First-principles data

HSE06 run on monoclinic hafnia, Nb_{Hf}–V_{O} pair, 3-fold Hf-coordinated O site, mean distance 2.08 Å, total magnetic moment 0 μB for q = +3 and 1 μB for q = +2 (remark: the pair isn't bound at some charges; such energies were too low in their lab check) finished: vertical emission energy for radiative capture of an electron by the defect in charge state +3 = 1.54 eV, vertical electron photoionization energy of the defect in charge state +2 = 3.75 eV